Simulation summary

Compound; Space group; Functional; Remark; Bulk modulus B [GPa]
Fe2MnNi3; C2/m; PBEsol; doubtful; 224
Au4Cu; I4/m; PET-OMat-S (machine-learned potential); -; 134
Ru7CuAl6; P4/mmm; PBEsol; -; 223
AlCu3Ni; R3m; SevenNet-l3i5 (machine-learned potential); -; 165
Ni5Pt4; I4/mmm; PBEsol; -; 249
Ag5Au4In; C2/m; SevenNet-l3i5 (machine-learned potential); -; 104
Hf3Ir4Sb4Zr; P-42m; PET-OMat-S (machine-learned potential); -; 144
Ge3Si4Sn5; P3m1; GFN1-xTB (tight binding); -; 62
CaZnGe; P-62m; SevenNet-l3i5 (machine-learned potential); -; 51
Mg2Hg2SeTe3; Pm; r²SCAN; -; 40
HfSi4Ta2W2Zr3; Pm; MACE-MPA-0 (machine-learned potential); -; 193
BaSr3In4P4; I4mm; PET-MAD-S 1.6 (machine-learned potential); -; 36
Ag4SiGeTe6; Cm; PET-OMat-S (machine-learned potential); -; 39
Al4PtSi; R-3m; PBEsol; -; 105
nickel metavanadate; Amm2; SevenNet-0 (machine-learned potential); -; 57
N3NbTiZr; I4mm; PET-OMat-S (machine-learned potential); -; 246
Ir2RhTe6; C2/m; PBEsol; -; 97
BaGaPtSn2; I4mm; HSE06; -; 67
Cu2Te3Ti; P2_1/m; rVV10; -; 29
CoIrPdY4; P2/m; PET-OMat-S (machine-learned potential); -; 81
Mg2Pb3S3Se2; R-3m; PBEsol; -; 63
Ge7Sn5; Cm; PET-OMat-S (machine-learned potential); -; 47
Zr3Fe2Rh; P4/mmm; SevenNet-l3i5 (machine-learned potential); -; 160
Cl6GeRbV; P312; PBEsol; -; 18